DFT results

MgO in Fm-3m, B on Mg's site next to a vacancy of Mg, charge 0, spin 1/2, about Cs symmetry, nucleus: Mg with 6 O at 2.03 to 2.14 Å, 2.14 Å from the atom with the most spin, mean of 2 alike, the lower in isotropic coupling's size of 2 such | PBEsol on HSE06 geometries (remark: HSE06, which gave the structure, may spread the hole too far; the isotropic part lacks core polarization) | ²⁵Mg Fermi contact term a_iso: 1.61 MHz | axial component b of the ²⁵Mg hyperfine tensor (A∥ = A_iso + 2b): -0.12 MHz